Computed values

orthorhombic Pd-In compound PdIn3 in Immm, #71 was studied in DFT (PBEsol), where its mass per unit volume equals 8.431 g/cc, its average nearest-neighbor distance equals 2.799 Å, its a equals 3.068 Å, its cell length b equals 4.516 Å, its c-axis lattice parameter equals 12.82 Å and its mean bond length between the Pd site and its 10 nearest neighbours equals 2.853 Å. Within DFT (PBE), hexagonal silver cobalt oxide (AgCoO2) in P63mc, #186 is found to have a mass per unit volume of 7.506 g/cc, an average nearest-neighbor distance of 2.111 Å, an a of 2.849 Å, a c-axis lattice parameter of 12.52 Å and a shortest interatomic distance involving Ag of 2.705 Å. tetragonal barium hafnium oxide (BaHf3O6) in P4/mmm, #123 was studied in DFT (PBEsol), where its mass per unit volume equals 9.444 g/cc, its average nearest-neighbor distance equals 2.175 Å, its a equals 4.086 Å, its c-axis lattice parameter equals 8.098 Å and its mean distance between the Hf site and its first-shell neighbors equals 2.403 Å. Within DFT (PBEsol), orthorhombic BaSrHfTiO6 in Pmmm, #47 is found to have a mass per unit volume of 6.928 g/cc and an average nearest-neighbor distance of 2.153 Å. AuBiO2 in P4mm was studied in PBE+D3(BJ), where its mass per unit volume equals 11.42 g/cc, its average nearest-neighbor distance equals 2.263 Å, its a equals 4.377 Å, its c-axis lattice parameter equals 3.325 Å and its mean bond length between the Au site and its 4 nearest neighbours equals 2.221 Å. rocksalt TiN (-0.75% strain applied along the [110] axis) was studied in DFT (PBEsol), where its mass per unit volume equals 5.544 g/cc, its average nearest-neighbor distance equals 2.098 Å, its min. N–1NN distance equals 2.098 Å, its d_max from N to its first coordination shell equals 2.105 Å and its mean transverse strain ε_trans equals 0.181 %. As measured, unstrained TiN (cubic, Fm-3m) has a density of 5.4 g/cm³ (293 K). orthorhombic Cs2OsCl3Br3 in Fmm2, #42 was studied in DFT (PBEsol), where its mass per unit volume equals 4.783 g/cc, its average nearest-neighbor distance equals 2.673 Å, its a equals 10.21 Å, its cell length b equals 10.51 Å, its c-axis lattice parameter equals 10.38 Å and its mean bond length between the Cs site and its 12 nearest neighbours equals 3.672 Å. hexagonal Ni-Pd compound NiPd in P-6m2, #187 was studied in DFT (PBEsol), where its mass per unit volume equals 10.75 g/cc, its average nearest-neighbor distance equals 2.590 Å, its a equals 2.657 Å, its c-axis lattice parameter equals 4.174 Å and its mean bond length between the Pd site and its 12 nearest neighbours equals 2.623 Å.